Simulation summary

Formula  Space group  Case  Theory  Remark  Calculated VBM–CBM gap [eV]
copper molybdenum bromide (Cu$_2$MoBr$_6$)  R$\bar{3}$  -  HSE06+D3(BJ)  doubtful  0.30
Sr$_5$N$_2$S$_2$  C2/m  -  LDA  -  0.72
potassium bromide (KBr$_3$)  P$\bar{1}$  -  GGA-PBEsol  -  1.53
tin arsenide (SnAs)  -  thin (10$\bar{1}$0)-oriented layer, thickness of about 10 Å, with substitution of the outermost As by Sb  HSE  -  0.00
platinum copper antimonide (Pt$_6$Cu$_5$Sb)  Immm  -  GGA-PBEsol  -  0.00
rubidium copper hafnium telluride (Rb$_2$Cu$_2$HfTe$_4$)  C222  -  TASK  -  2.19
TaW5  C2/m  (100) surface, 9.5 Å film  HSE  -  0.00
BiSb$_3$Se$_4$Te$_2$  Cm  atomically thin sheet, 3-layer stack  HSE03  doubtful: the result may owe much to the strain of another method's geometry  0.93
Nb2WRh3Al6  Cmmm  -  revTPSS  -  0.00
ordered In$_{0.6}$Ga$_{0.4}$P  C2  -  r²SCAN  -  1.45
potassium iridium sulfide (KIrS$_2$)  R3m  -  r²SCAN+SOC  -  1.48
ordered Mg$_{0.2}$Cd$_{0.4}$Hg$_{0.4}$S  Imm2  -  HSE  -  1.53